First-principles data

CdSnPAs (R3m, #160) by PET-OMAD-S (machine-learned potential) => shear modulus (Hill average) 20.28 GPa, Young's modulus (Hill average) 53.91 GPa, elastic constant C11 94.20 GPa, elastic constant C12 46.45 GPa, elastic constant C13 27.76 GPa, elastic constant C33 85.51 GPa
Au6MgAl intermetallic (Fm-3m, #225) by r2SCAN+D3(BJ)-ATM+SOC => formation energy -0.30 eV/atom
hafnium tantalum tungsten silicide (Hf4TaW3Si4) (I-42m, #121), (001) biaxial strain, ε = -1.5% by r2SCAN (remark: without LO-TO splitting) => highest zone-center phonon frequency 385 cm-1
Ni2B (I4/mcm), -1.2% uniaxial strain along [001] by HISS (remark: without LO-TO splitting) => highest zone-center phonon frequency 467 cm-1